DFT results

We ran DFT-PBEsol on BeCdO2 (Pmn21) (remark: doubtful) and found that its average high-frequency dielectric constant is 5.016 and its long-wavelength refractive index n∞ averaged over polarisation directions is 2.240.

When Ca2SeS (R-3m, #166) is calculated with DFT (r2SCAN), the average high-frequency dielectric constant is 4.847, the long-wavelength refractive index n∞ averaged over polarisation directions is 2.201 and the birefringence Δn (ne − no) is -0.004.

We ran DFT (r2SCAN) on Ag2ZnSiSe4 (Pc) and found that its average high-frequency dielectric constant is 6.884 and its long-wavelength refractive index n∞ averaged over polarisation directions is 2.624.

We ran AM05 on Al2WO6 (P-31m, #162) (-2.4% (0001) biaxial strain) and found that its average high-frequency dielectric constant is 5.262, its long-wavelength refractive index n∞ averaged over polarisation directions is 2.294 and its birefringence Δn (ne − no) is 0.241.

We ran DFT (r2SCAN) on NaAgLiRhH6 (F-43m, #216) and found that its average high-frequency dielectric constant is 5.042, its long-wavelength refractive index n∞ averaged over polarisation directions is 2.245 and its birefringence Δn (ne − no) is 0.000.

When YInSe2S (Cc, #9) is calculated with DFT-PBEsol (remark: doubtful), the average high-frequency dielectric constant is 9.197 and the long-wavelength refractive index n∞ averaged over polarisation directions is 3.033.

When Bi2ScAlO6 (R3, #146) (-0.75% (0001) biaxial strain) is calculated with N12, the average high-frequency dielectric constant is 5.816, the long-wavelength refractive index n∞ averaged over polarisation directions is 2.412 and the birefringence Δn (ne − no) is -0.067.

When Cs2Sr2PAs (P4mm, #99) is calculated with r2SCAN+D3(BJ), the average high-frequency dielectric constant is 5.380 and the long-wavelength refractive index n∞ averaged over polarisation directions is 2.319.

When Mg2Cd3Se5 (I-4m2, #119) (+1% (001) biaxial strain) is calculated with DFT-PBEsol (remark: doubtful), the average high-frequency dielectric constant is 6.305 and the long-wavelength refractive index n∞ averaged over polarisation directions is 2.511.

We ran r2SCAN+D3(BJ) on Sr2HfS4 (Pbam, #55) (ε = +1% along [010], all other strain components zero) and found that its average high-frequency dielectric constant is 5.350 and its long-wavelength refractive index n∞ averaged over polarisation directions is 2.313.

When Na3AlAsP (C2/m, #12) is calculated with DFT (r2SCAN), the average high-frequency dielectric constant is 6.046 and the long-wavelength refractive index n∞ averaged over polarisation directions is 2.459.

When Cs4Au2PAs (Amm2, #38) is calculated with DFT (r2SCAN) (remark: doubtful), the average high-frequency dielectric constant is 6.307 and the long-wavelength refractive index n∞ averaged over polarisation directions is 2.511.

We ran DFT (LDA) on HfRhP (F-43m, #216) (remark: doubtful) and found that its average high-frequency dielectric constant is 15.72 and its long-wavelength refractive index n∞ averaged over polarisation directions is 3.965.

We ran DFT (r2SCAN) on RbNa2AgSO (Pmn21, #31) and found that its average high-frequency dielectric constant is 3.414 and its long-wavelength refractive index n∞ averaged over polarisation directions is 1.848.

We ran DFT-PBEsol on Mg2GeSiAs4 (I-4, #82) (lattice parameters set to Mg2SnSiAs4 values) (remark: doubtful) and found that its average high-frequency dielectric constant is 11.92 and its long-wavelength refractive index n∞ averaged over polarisation directions is 3.453.

When CaIn2O4 (Fd-3m, #227) is calculated with SOGGA, the average high-frequency dielectric constant is 4.048, the long-wavelength refractive index n∞ averaged over polarisation directions is 2.012 and the birefringence Δn (ne − no) is 0.000.